DFT results

Crystal  Space group  System  Functional  Result
monoclinic Ge3Si8C  Cm  neutral missing germanium atom (v_Ge) (next to 1 C), supercell of 36 atoms  DFT (LDA)  D(E) averaged from about 0.4 eV below to about 0.4 eV above EF 0.172 states/eV per atom
YCu4Al2  I4/mmm  -  vdW-DF-C09  D(E) averaged from about 0.4 eV below to about 0.4 eV above EF 0.364 states/eV per atom
trigonal ordered Ta1.75Nb0.25N  P3m1  neutral missing tantalum atom (v_Ta) (site 6 of 7), supercell of 48 atoms  BEEF-vdW  D(E) averaged from about 0.4 eV below to about 0.4 eV above EF 0.435 states/eV per atom
rhombohedral TiNb3C3  R3m  neutral interstitial nitrogen atom (N_i), supercell of 28 atoms  DFT (PBEsol)  D(E) averaged from about 0.4 eV below to about 0.4 eV above EF 0.341 states/eV per atom
CrB-type manganese monoboride  -  -  r2SCAN+rVV10  D(E) averaged from about 0.4 eV below to about 0.4 eV above EF 0.348 states/eV per atom; spin polarization near EF 8.42 %; largest local magnetic moment (spin contribution) 2.213 μ_B
rhombohedral Hf6C5  R-3m  -  AM05  D(E) averaged from about 0.4 eV below to about 0.4 eV above EF 0.402 states/eV per atom
La3BiSe2  P-3m1  I substituting for Se, 1 in 8  rVV10  D(E) averaged from about 0.4 eV below to about 0.4 eV above EF 0.569 states/eV per atom
rhombohedral Nb3MoS7Se  R3m  neutral missing sulfur atom (v_S) (site 7 of 7), supercell of 36 atoms  r2SCAN+SOC  D(E) averaged from about 0.4 eV below to about 0.4 eV above EF 0.485 states/eV per atom
tetragonal Sc2Pt3CuSi4  P-4m2  cobalt atom occupying a platinum lattice site (Co_Pt) (12-fold site), substituted fraction x = 1/12  hybrid DFT (HSE06)  D(E) averaged from about 0.4 eV below to about 0.4 eV above EF 0.381 states/eV per atom
cubic VCo3  Pm-3m  -  DFT (LDA)  D(E) averaged from about 0.4 eV below to about 0.4 eV above EF 1.027 states/eV per atom
VNi2Al  P4/mmm  neutral V vacancy, 32-atom cell  DFT (LDA)  D(E) averaged from about 0.4 eV below to about 0.4 eV above EF 0.860 states/eV per atom
tetragonal VZn8  I4/mmm  -  DFT (r2SCAN)  D(E) averaged from about 0.4 eV below to about 0.4 eV above EF 0.399 states/eV per atom; spin polarization near EF 21.31 %; largest local magnetic moment (spin contribution) 1.968 μ_B
hexagonal Ba2Sr3Ga5Sn  P-6m2  neutral barium self-interstitial (Ba_i), supercell of 33 atoms  DFT (PBEsol)  D(E) averaged from about 0.4 eV below to about 0.4 eV above EF 0.376 states/eV per atom
HfTi3Ni3Si5  Pm  -  hybrid DFT (HSE06)  D(E) averaged from about 0.4 eV below to about 0.4 eV above EF 0.469 states/eV per atom
monoclinic Sc8C2O  C2/m  -  DFT (PBEsol)  D(E) averaged from about 0.4 eV below to about 0.4 eV above EF 1.044 states/eV per atom
cubic Fe15Co  Pm-3m  -  DFT (r2SCAN)  D(E) averaged from about 0.4 eV below to about 0.4 eV above EF 0.706 states/eV per atom; spin polarization near EF -60.54 %; largest local magnetic moment (spin contribution) 2.806 μ_B
Mn2Fe5Ni7  P4/mmm  Co substituting for Ni (site 1 of 4), 14.3% Co  PBEsol+SOC  D(E) averaged from about 0.4 eV below to about 0.4 eV above EF 1.065 states/eV per atom; total spin moment per cell 17.89 μ_B; largest local magnetic moment (spin contribution) 2.517 μ_B; largest orbital moment magnitude on any atom 0.054 μ_B
tetragonal BaCu2GaSe4  I-42m  neutral gallium-on-copper antisite defect (Ga_Cu), supercell of 32 atoms  DFT (PBEsol)  D(E) averaged from about 0.4 eV below to about 0.4 eV above EF 0.247 states/eV per atom
tetragonal W4Pt4Ag3Au  I4mm  -  SCAN+rVV10  D(E) averaged from about 0.4 eV below to about 0.4 eV above EF 0.405 states/eV per atom
monoclinic SrAgZn2In  C2  lithium atom occupying a silver lattice site (Li_Ag), substituted fraction x = 1/5  r2SCAN+SOC  D(E) averaged from about 0.4 eV below to about 0.4 eV above EF 0.469 states/eV per atom
Rh2PtIn  P4/mmm  neutral Pt vacancy, 32-atom cell  DFT (r2SCAN)  D(E) averaged from about 0.4 eV below to about 0.4 eV above EF 0.867 states/eV per atom
tetragonal YTiIr2Al  I-4m2  neutral missing iridium atom (v_Ir), supercell of 25 atoms  DFT (PBEsol)  D(E) averaged from about 0.4 eV below to about 0.4 eV above EF 0.782 states/eV per atom
Hf5CuZn4  P4/mmm  neutral Hf vacancy (site 1 of 3), 40-atom cell  DFT (PBEsol)  D(E) averaged from about 0.4 eV below to about 0.4 eV above EF 0.824 states/eV per atom
trigonal MgScGa  P31m  silicon atom occupying a gallium lattice site (Si_Ga) (next to 6 Mg and 3 Sc), substituted fraction x = 1/9  MS0  D(E) averaged from about 0.4 eV below to about 0.4 eV above EF 0.494 states/eV per atom